Simulation summary

Crystal	Space group	System	Method	Result
La3CoGa3Ge2(10-10)	P-62m	t_film = 12.4 Å	r2SCAN	work function Φ 2.61 eV
alpha-KLuW2O8	-	neutral oxygen-site vacancy (site 2 of 4), 24-atom cell, chemical potentials of the pure elements	r2SCAN	ΔEf 5.93 eV